Computed values

Al2TaNbO8 (space group Immm, orthorhombic) was studied in GGA-PBEsol (remark: doubtful: the cell and its end members may not have kept one structure), where its formation energy referenced to the Cmmm phases of AlNbO4 and AlTaO4 equals 0.204 meV atom⁻¹.